Calculated properties

We ran rev-vdW-DF2//r2SCAN+rVV10 on the etch step (*Si)2GeCl2 + HCl(g) → (*Si)GeCl3 + *SiH (HCl breaking the Ge-Si back bond; once the site has reacted with 1 Cl2; Ge in place of the reacting Si atom) on Cl-terminated Si(100)-(2×1), one Cl per dimer atom (1.18 nm² surface cell) (remark: not checked against measurements; includes the strain of a crowded layer) and found that its binding energy of the reactant on the surface before reaction (negative if bound) is -0.27 eV and its reaction energy referenced to the separated reactants is -0.57 eV. We ran HSE06-D3(BJ)//r2SCAN+rVV10 on the reaction O-Hf(C5H5)(NMe2)2* + H → O-Hf(C5H5)(NMe2)(NMeCH2)* + H2 (hydrogen abstraction by a radical; following O-H* + HfCp(NMe2)3 → O-Hf(C5H5)(NMe2)2* + HNMe2; the grafted Hf is bonded to one O of the surface) on hydroxylated α-cristobalite SiO2(101) with 4.9 single silanols per nm² (1.63 nm² surface cell) (remark: not checked against measurements) and found that its pre-reaction adsorption energy, negative when bound is 0.06 eV, its ΔE_rxn from the separated reactants to the separated products is -0.50 eV, its reaction energy to the adsorbed product state, referenced to the separated reactants, before desorption is -0.57 eV and its desorption energy of the volatile product is 0.07 eV.